First-principles data

Calculations on the C–Li complex (C$_\text{O}$–Li$_\text{i}$) in alpha-quartz O$_{2}$Si (charge 0, spin 1/2, about C1 symmetry, nucleus: O with 2 Si at 1.60 Å, 2.79 Å from the atom with the most spin) with PBEsol on HSE06 geometries yield an isotropic ¹⁷O hyperfine coupling a of -2.51 MHz, an axial ¹⁷O hyperfine coupling b (A∥ = a + 2b) of -3.96 MHz, a quadrupole coupling eQVzz/h of ¹⁷O of -5.36 MHz and a net spin on the atom (in its Voronoi cell) of 0.023 electrons.
Calculations on a substitutional vanadium impurity at the Zr site in monoclinic O$_{2}$Zr [P2$_{1}$/c] (charge -2, spin 3/2, about C1 symmetry, nucleus: O with 3 Zr at 2.11 to 2.21 Å and 1 V at 2.21 Å, 2.21 Å from the atom with the most spin) with PBEsol on HSE06 geometries yield an isotropic ¹⁷O hyperfine coupling a of 2.02 MHz, an axial ¹⁷O hyperfine coupling b (A∥ = a + 2b) of 0.50 MHz, a quadrupole coupling eQVzz/h of ¹⁷O of -1.17 MHz and a net spin on the atom (in its Voronoi cell) of 0.032 electrons.
With DD-PBE0 on HSE06 geometries, we obtain for the Lu–Cu complex (Lu$_\text{Hf}$–Cu$_\text{i}$) in baddeleyite-type HfO$_{2}$ (charge +1, spin 1/2, about C1 symmetry, nucleus: O with 1 Cu at 1.91 Å and 3 Hf at 2.13 to 2.19 Å, 1.91 Å from the atom with the most spin) an isotropic ¹⁷O hyperfine coupling a of -32.4 MHz, an axial ¹⁷O hyperfine coupling b (A∥ = a + 2b) of -17.1 MHz, a quadrupole coupling eQVzz/h of ¹⁷O of -3.25 MHz and a net spin on the atom (in its Voronoi cell) of 0.094 electrons.
Calculations on Ni on Ge's site in rutile GeO2 [P42/mnm] (charge -2, spin 1, about D2h symmetry, nucleus: O with 2 Ge at 1.80 Å and 1 Ni at 2.00 Å, 2.0 Å from the atom with the most spin, mean of 2 alike) with HSE06 hybrid DFT yield an isotropic ¹⁷O hyperfine coupling a of -34.4 MHz, an axial ¹⁷O hyperfine coupling b (A∥ = a + 2b) of -3.43 MHz, a quadrupole coupling eQVzz/h of ¹⁷O of 7.35 MHz, a field-gradient asymmetry η of 0.64, a net spin on the atom (in its Voronoi cell) of 0.031 electrons and a net s spin on the atom (in its PAW sphere) of 0.007 electrons.
Calculations on Mg on Al's site next to N on O's site in alpha-Al2O3 [R-3c] (charge 0, spin 1, about C1 symmetry, nucleus: O with 4 Al at 1.86 to 1.99 Å, 2.58 Å from the atom with the most spin) with r²SCAN on HSE06 geometries (remark: in a test radical the isotropic part was over 25% off the all-electron value) yield an isotropic ¹⁷O hyperfine coupling a of -7.45 MHz and an axial ¹⁷O hyperfine coupling b (A∥ = a + 2b) of -5.65 MHz.
With r²SCAN on HSE06 geometries, we obtain for Co on Hf's site in HfZrO4 [Pc] (polar orthorhombic phase, Hf and Zr in alternate (001) planes, charge -3, spin 1, about C1 symmetry, nucleus: O with 2 Zr at 2.09 to 2.14 Å and 1 Hf at 2.16 Å, 2.42 Å from the atom with the most spin) (remark: in a test radical the isotropic part was over 25% off the all-electron value) an isotropic ¹⁷O hyperfine coupling a of -9.63 MHz and an axial ¹⁷O hyperfine coupling b (A∥ = a + 2b) of -1.47 MHz.
Calculations on Fe on Mg's site in MgO [Fm-3m] (charge -1, spin 3/2, about D2h symmetry, nucleus: O with 5 Mg at 2.01 to 2.09 Å and 1 Fe at 2.22 Å, 2.22 Å from the atom with the most spin, mean of 2 alike) with HSE06 hybrid DFT yield an isotropic ¹⁷O hyperfine coupling a of -10.3 MHz, an axial ¹⁷O hyperfine coupling b (A∥ = a + 2b) of -1.39 MHz, a quadrupole coupling eQVzz/h of ¹⁷O of 0.41 MHz, a field-gradient asymmetry η of 0.25, a net spin on the atom (in its Voronoi cell) of 0.029 electrons and a net s spin on the atom (in its PAW sphere) of 0.003 electrons.
With PBEsol on HSE06 geometries, we obtain for Sc on Ti's site in anatase TiO2 [I41/amd] (charge 0, spin 1/2, about C2v symmetry, nucleus: O with 2 Ti at 2.09 Å and 1 Sc at 2.24 Å, with the most spin) (remark: a lower, rearranged state exists) an isotropic ¹⁷O hyperfine coupling a of -25.4 MHz, an axial ¹⁷O hyperfine coupling b (A∥ = a + 2b) of -98.3 MHz, a quadrupole coupling eQVzz/h of ¹⁷O of -10.3 MHz and a net spin on the atom (in its Voronoi cell) of 0.680 electrons.
With r²SCAN on HSE06 geometries, we obtain for Si on Y's site next to Si on Y's site in cubic Y2O3 [Ia-3] (charge +1, spin 1/2, on the Y site with 6 O at a mean 2.28 Å and the Y site with 6 O at a mean 2.28 Å, about C1 symmetry, nucleus: O with 1 Si at 1.66 Å and 3 Y at 2.56 to 2.81 Å, 2.56 Å from the atom with the most spin) (remark: this charge is never the stable one; in a test radical the isotropic part was over 25% off the all-electron value) an isotropic ¹⁷O hyperfine coupling a of -32.2 MHz and an axial ¹⁷O hyperfine coupling b (A∥ = a + 2b) of -1.57 MHz.
Calculations on a substitutional Mn impurity at the Ga site (MnGa) in GaInO$_{4}$Zn [P2/m] (Ga and Zn ordered in rows, charge -1, spin 5/2, about Cs symmetry, nucleus: O with 2 Zn at 1.93 Å, 1 Ga at 2.01 Å and 1 Mn at 2.06 Å, 2.06 Å from the atom with the most spin) with HSE06 hybrid DFT yield an isotropic ¹⁷O hyperfine coupling a of -7.55 MHz, an axial ¹⁷O hyperfine coupling b (A∥ = a + 2b) of -0.94 MHz, a quadrupole coupling eQVzz/h of ¹⁷O of 1.24 MHz, a field-gradient asymmetry η of 0.35, a net spin on the atom (in its Voronoi cell) of 0.068 electrons and a net s spin on the atom (in its PAW sphere) of 0.004 electrons.
Calculations on the Cu–Na complex (CuZn–NaZn) in zincite (OZn) (charge 0, spin 1, about Cs symmetry, nucleus: O with 1 Cu at 1.84 Å, 2 Zn at 1.97 Å and 1 Na at 2.25 Å, 1.84 Å from the atom with the most spin) with DD-PBE0 on HSE06 geometries yield an isotropic ¹⁷O hyperfine coupling a of -20.0 MHz, an axial ¹⁷O hyperfine coupling b (A∥ = a + 2b) of -20.6 MHz and a net spin on the atom (in its Voronoi cell) of 0.299 electrons.
Calculations on Re on Ga's site in beta-Ga2O3 [C2/m] (charge +2, spin 1, on the Ga site with 6 O at a mean 2.00 Å, about C1 symmetry, nucleus: O with 2 Ga at 1.87 to 2.01 Å and 1 Re at 1.98 Å, 1.98 Å from the atom with the most spin) with r²SCAN on HSE06 geometries (remark: in a test radical the isotropic part was over 25% off the all-electron value) yield an isotropic ¹⁷O hyperfine coupling a of -11.2 MHz and an axial ¹⁷O hyperfine coupling b (A∥ = a + 2b) of -6.14 MHz.
With PBEsol on HSE06 geometries, we obtain for P on Si's site next to interstitial H in HfSiO4 [I41/amd] (charge -1, spin 1/2, about C1 symmetry, nucleus: O with 1 P at 1.73 Å and 2 Hf at 2.09 to 2.12 Å, 1.73 Å from the atom with the most spin) (remark: this charge is never the stable one) an isotropic ¹⁷O hyperfine coupling a of -65.9 MHz, an axial ¹⁷O hyperfine coupling b (A∥ = a + 2b) of -11.7 MHz and a net spin on the atom (in its Voronoi cell) of 0.085 electrons.
With DD-PBE0 on HSE06 geometries, we obtain for the Al–O complex (AlSi–ON) in sinoite (N$_{2}$OSi$_{2}$) (charge +1, spin 1/2, about C1 symmetry, nucleus: O with 2 Si at 1.73 Å and 1 Al at 1.85 Å, part of the defect, 2.89 Å from the atom with the most spin) an isotropic ¹⁷O hyperfine coupling a of 1.25 MHz, an axial ¹⁷O hyperfine coupling b (A∥ = a + 2b) of -0.21 MHz, a quadrupole coupling eQVzz/h of ¹⁷O of 5.25 MHz and a net spin on the atom (in its Voronoi cell) of -0.002 electrons.
Calculations on a substitutional Cd impurity at the Sn site (CdSn) in rutile O$_{2}$Sn (charge +1, spin 3/2, about C1 symmetry, nucleus: O with 2 Sn at 2.12 to 2.13 Å and 1 Cd at 2.31 Å, with the most spin, mean of 2 alike) with DD-PBE0 on HSE06 geometries yield an isotropic ¹⁷O hyperfine coupling a of -15.5 MHz, an axial ¹⁷O hyperfine coupling b (A∥ = a + 2b) of -42.7 MHz, a quadrupole coupling eQVzz/h of ¹⁷O of -13.6 MHz and a net spin on the atom (in its Voronoi cell) of 0.866 electrons.